| crystal | space group | functional | result |
|---|---|---|---|
| AgRhGeS4 | Imma | LC-ωPBE | onset of strong absorption (10 per μm) 6.216 eV; reflectance at 589 nm 18.12 %; refractive index at 589 nm 2.482; extinction coefficient at 589 nm 0.000; refractive index at 193 nm 3.715; extinction coefficient at 193 nm 0.328 |
| ordered Si0.5Ge0.25Sn0.25 | Pmm2, No. 25 | GFN1-xTB (tight binding) | lowest optical phonon at the zone centre (negative if imaginary) 56.99 cm⁻¹ |